DFT results

r2SCAN+rVV10 gives Ca2ZnSb2 (I-42d) an atomic volume of 28 Å³/atom.
the study of adsorption in the RPA (on RPBE's orbitals and r2SCAN+rVV10's structures) gives a (20-1)-oriented Mg₂HfTiN₄ surface (C2/c) (sites: 2) a RPA adsorption energy of CO of -0.25 eV and a RPA site-preference energy of CO (top minus best other site) of -0.17 eV.
r2SCAN gives SrAg6As2 (P4/mmm) a shear modulus μ of 23 GPa and an E of 62 GPa.
r2SCAN+rVV10 gives Al₃AsP₂ (Cc) a formation enthalpy of -0.7 eV atom⁻¹.
r2SCAN predicts that Sr6HfZr2Ge2SiO18 (P-3) has an atomic volume of 12 Å³/atom.
r2SCAN predicts that SrB₂S₄ (R-3) has a theoretical density of 2.49 g/cm³, an E_compound − E_competing phases of 13 meV/atom and a cohesive energy of the solid of 4.80 eV atom⁻¹.
r2SCAN+U gives Zr₁₁VO₂₄ (P1) (remark: the magnetic order is undecided) a max. atomic moment of 0.76 μ_B, a volume magnetization μ_0M of 0.03 T and a magnetic energy difference ΔE = E_other − E_FM (lowest-energy other order) of 0.0 meV per magnetic atom.
r2SCAN+rVV10 predicts that Bi4As2Se3 (P-3m1) has a net spin moment of 0.0 μB per atom.
r2SCAN gives Mg₂PtO₄ (P1) a net spin moment of 0.0 μB per atom.
the study of a defect (r2SCAN, against HSE06's band edges, with one trapped carrier's self-interaction removed) predicts that Si on P's site in Sr2P2Se6 (P21/c) has a defect formation enthalpy at mid-gap E_F under the growth conditions most favourable to the defect of -0.16 eV.
r2SCAN+rVV10, against HSE06's band edges predicts that Y_Th in Th₃SnO₇ (P4/nmm) has a dopant acceptor ionization energy E_A − E_V of 0.42 eV and a depth ΔE of the deepest defect level from the closer of E_c and E_v of 0.42 eV.
r2SCAN gives LiC₂ (P6/mmm) a theoretical density of 2.56 g/cm³, an E_compound − E_competing phases of 213 meV/atom, a cohesive energy of the solid of 5.45 eV atom⁻¹ and a DOS at the Fermi level of 0.07 per eV per atom.
r2SCAN gives TiSn6O8 (F-43m) a surface energy weighted by Wulff facet area fractions of 0.33 J/m², a fractional area of the dominant set of symmetry-equivalent faces on the Wulff polyhedron of 100 %, a flatness of the Wulff construction of 1, an elongation of the Wulff shape of 1, a degree of sphericity of the equilibrium crystal habit of 0.90 and an E_f of a 5 nm nanoparticle of -1.662 eV atom⁻¹.
r2SCAN+rVV10 gives MgSc₂HfTe₆ (I4₁/amd) a bulk modulus of 40 GPa.
r2SCAN gives Ca₄La₅Ge₁₀ (Cmmm) an atomic volume of 26 Å³/atom.
r2SCAN gives GaCl₃ (P2₁/c) an energy separation to the next conduction band at the CBM of 0.55 eV, a minimum energy spacing between the highest and second-highest valence bands near the band edge of 0.00 eV, a lowest hole effective mass in any crystal direction of 2.84 mₑ, a largest principal effective mass of holes of 19.33 mₑ, a magnitude of the exchange splitting of the valence band edge of 0.00 eV and an energy separation between the highest and second-highest valence bands at the VBM k-point of 0.10 eV.
r2SCANh predicts that Li7BiTe2 (I4/mmm) has a calculated smallest direct gap of 2.43 eV, a calculated SOC-corrected band gap of 1.53 eV, a theoretical density of 4.01 g/cm³ and an E_compound − E_competing phases of 18 meV/atom.
r2SCAN+U gives a (001)-oriented WO₂ surface (Pbcn) an ionization energy of 5.3 eV.
r2SCAN+rVV10 predicts that the (0001) surface of TlPa3O8 (P63/mmc) has a specific surface energy of 0.4 J/m².
r2SCAN+rVV10 gives Al19VTe10S20 (P1) a theoretical density of 3.26 g/cm³, an E_compound − E_competing phases of 26 meV/atom and a cohesive energy of the solid of 4.25 eV atom⁻¹.
r2SCAN predicts that Ca₃V₂O₈ (R-3c) has an E_compound − E_competing phases of 6 meV/atom.
RPBE predicts that a (010)-oriented Ba₃O₂Te surface (Cmcm) (remark: relaxed again to a b axis 10% longer than its try's) has a RPBE adsorption energy of H of 0.73 eV.
r2SCAN gives a (3-1-24)-oriented Sc₆ThHf₇N₁₄ surface (R-3) a specific surface energy of 1.5 J/m².
r2SCAN+rVV10 predicts that Rb₂O (P-3m1) has a formation enthalpy of -1.1 eV atom⁻¹. When Rb2O (antifluorite, Fm-3m) is measured, the formation enthalpy is -330 kJ/mol, or -1.14 eV/atom (298 K).
r2SCAN predicts that a neutral Sn vacancy in GaSnI4 (C2/m) has a change in net magnetic moment per vacancy of 0.72 μ_B.
r2SCAN gives Pb3Sc4O12 (R3) a calculated smallest direct gap of 1.60 eV.
HSE06 gives Cs6CaGe8 (Pa-3) a calculated smallest direct gap of 2.29 eV and a calculated SOC-corrected band gap of 2.22 eV.
G0W0@r2SCAN (with r2SCAN's spin-orbit coupling added) gives BiO₂ (Pbcn) a minimum vertical band gap from one-shot GW with spin-orbit coupling of 2.55 eV and a calculated G0W0+SOC direct–fundamental gap difference of 0.06 eV.
r2SCAN gives a (130)-oriented CaRh₃Ge₂ surface (Imma) (remark: perhaps lowered by a distortion) a specific surface energy of 1.6 J/m².
r2SCAN gives CdAl₂B₃ (P-3m1) a bulk modulus of 97 GPa.
r2SCAN+rVV10, with faces that a learned potential relaxed and DFT didn't predicts that LiRu₂Cu (P-3m1) has a formation energy of a 5 nm nanoparticle from MLIP-relaxed slabs (no DFT relaxation) of 0.290 eV atom⁻¹.
r2SCAN+rVV10 gives a (102)-oriented Zn₂GaPN₄ surface (I-4) a CBM depth below vacuum (semi-local functional) of 3.42 eV and an E_vac − E_VBM (semilocal DFT) of 6.30 eV.